First-principles data

r2SCAN predicts that MgCr3Se4 (I4/mmm) has an enthalpy of formation of -0.87 eV atom⁻¹.
r2SCAN+D4 gives SbSiAsO6 (P312) an enthalpy of formation of -1.85 eV atom⁻¹.